Sc3SiVO9 [P63]
functional: PBE+U
cell volume per atom: 11.2 Å3/atom

W2MoS4Se2 [P3m1], uniaxial strain ε = -2% along [0001]
functional: PBE+D3(BJ)
directionally averaged hole effective mass (harmonic mean): 0.625 m_e
E_strained − E_unstrained: 1.628 meV/atom
uniaxial stress (tension positive): -1.354 GPa